formula & symmetry & functional & modulus of rigidity (G) [GPa] & Young's modulus [GPa] \\
\hline
V2NbO6 & Pc & r²SCAN+U & 96 & 248 \\
HfRu2Ge & Fm-3m & r²SCAN+rVV10 & 116 & 301 \\
AlZnON & Pca2_1 & r2SCAN meta-GGA & 82 & 213 \\
LiBO2 & C2/m & r2SCAN meta-GGA & 31 & 77 \\
GaVO4H2 & C2/m & r²SCAN+rVV10 & 50 & 133 \\
LiY6Al3S14 & P3 & r²SCAN+rVV10 & 40 & 100 \\
RhIr2Sn3 & Pnma & r2SCAN meta-GGA & 54 & 144 \\
CaHfB2O6 & R-3 & r2SCAN meta-GGA & 62 & 159 \\
ordered Na2.5Li0.5AlF6 & R3 & r2SCAN meta-GGA & 28 & 72 \\
WTa4Sb3As & Cm & r²SCAN+rVV10 & 71 & 177 \\
SrBa4Ge2N6 & Cc & r2SCAN meta-GGA & 29 & 75 \\
PdBaSi3 & I4mm & r2SCAN meta-GGA & 47 & 118 \\
NiBa3O4 & P4_2/mmc & r²SCAN+U & 45 & 116 \\
Hg2AgPd5 & P4/mmm & r2SCAN meta-GGA & 30 & 83 \\
CdTeO3 & Pbca & r2SCAN meta-GGA & 20 & 55 \\
LaYO4 & Cm & r2SCAN meta-GGA & 57 & 152 \\
Sn3PtSe4S4 & P-3m1 & r²SCAN+rVV10 & 22 & 56 \\
AlP & P4_2/mnm & r²SCAN+rVV10 & 31 & 83 \\
AlBeCuO3 & R3m & r2SCAN meta-GGA & 106 & 270 \\
BaGeO3 & P6_3cm & r2SCAN meta-GGA & 39 & 101 \\
WScO4 & Cmmm & r²SCAN+U & 102 & 264 \\
Sr2K3P & R-3m & r2SCAN meta-GGA & 4 & 9 \\
VF4 & Pmna & r²SCAN+U+rVV10 & 22 & 53 \\
ordered Hf0.25Ti0.75P & P3m1 & r2SCAN meta-GGA & 96 & 236 \\